crystal, symmetry, functional, electronic DOS in a window of about ±0.2 eV centered on the Fermi energy [states/eV per atom], Fermi velocity averaged over the Fermi surface [10⁵ m/s]
NbWAsP, Imm2, LDA (VWN), 0.434, 4.520